Computed values

When monoclinic InGa5PAs5 (Cm, no. 8) is calculated with TPSS, the electron effective mass is 0.04 electron masses.

When B2NP (Pmn21) is calculated with HSE (remark: doubtful), the electron effective mass is 0.65 electron masses.

When tetragonal Cu2ZnBr4 (P-42m, no. 111) is calculated with HLE17, the electron effective mass is 0.37 electron masses.

When a sheet of trigonal YHBrI (P-3m1, no. 164) (1 layer) is calculated with HISS+SOC, the electron effective mass is 2.25 electron masses.